Calculated properties

Task: estimate the r2SCAN result for SrCaSc4O8 in F-43m.
Answer: volume 13.7 Å³/atom